| formula | system | functional | remark | initial-state O 1s binding-energy shift (relative to its element's mean in the defect-free film) [eV] | initial-state O 1s binding-energy shift (relative to the same atom without the defect) [eV] |
|---|---|---|---|---|---|
| amorphous InGaZnO4 of low density (4.75 g/cm³) | O atom (bonded to 2 In and 2 Zn; 2.80 Å from the defect) at an O vacancy holding two H (charge 0; as two H on metals; the missing O was bonded to 2 In, 1 Ga and 1 Zn; nearest metals In at 2.0 Å, Ga at 2.3 Å, In at 2.5 Å, Zn at 2.5 Å and Zn at 3.4 Å) | r2SCAN meta-GGA | not checked against measurements; a learned potential made the glass; with the core hole its sign may differ | 0.33 | 0.20 |